BaSr$_2$SnO [#123] by r2SCAN meta-GGA -> ρ 5.081 g/cm³, average nearest-neighbour interatomic distance 2.842 Å, lattice parameter along the a axis 5.227 Å, lattice parameter c 5.351 Å, average distance from Ba to its 2 nearest neighbors 2.676 Å, average distance from Sr to its 2 nearest neighbors 2.613 Å
CuHg$_2$AlS$_4$ [#82] by DFT (PBEsol) (remark: without LO-TO splitting) -> maximum zone-center phonon frequency (no LO-TO splitting) 427 cm^-1